| Formula | Space group | Case | Functional | Root-mean-square displacement of Tc along one axis at 298 K by r2SCAN [Å] |
|---|---|---|---|---|
| tetragonal Ta₃Tc | No. 123 | element: Tc | r²SCAN, harmonic | 0.052 |